Compound	Symmetry	System	Method	Volume per atom [Å^3/atom]
Cs2GeCl5I	I4mm	+1.5% biaxial strain in the (110) plane	PET-OMAD-S (machine-learned potential)	32.3